First-principles data

compound & symmetry & system & functional & remark & energy of substitution [eV] \\
\hline
willemite-II Si$_{3}$N$_{4}$ & I$\bar{4}$3d, No. 220 & point defect In$_{Si}$, 1/12 substitution & PBE & doubtful & 4.70 \\